Computed values

## Ti2HfO [#65]
PBEsol+DMFT results
largest lasting moment of a d shell in the paramagnet: 0.091 μB
largest instantaneous moment of a d shell: 1.589 μB
mass enhancement of the quasiparticles: 1.141